Q: What does r2SCAN+rVV10//rev-vdW-DF2 give for the reaction Ir(EtCp)(chd)* → Ir(cyclo[C(CHCH3)CHCHCHCH])(chd)* + H* on Ir(211) precovered with 5.5 H per nm² (1.82 nm² cell, chd: 1,3-cyclohexadiene) (remark: the same calculation in rev-vdW-DF2 missed its lab check on clean surfaces' barriers; an adsorbate's ring lies on the surface, and has nearly left its metal)?
A: The activation energy from the adsorbed reactant is 0.68 eV.

Task: estimate the RPBE//rev-vdW-DF2 result for HCOOH* dissociating to COOH* + H* on Ru(0001) at 3.1 Me-amd/nm² (1.59 nm² cell, Me-amd: N,N'-dimethylacetamidinate) (remark: the reactant is unbound in this method, so this means little).
Answer: activation energy from the adsorbed reactant 0.85 eV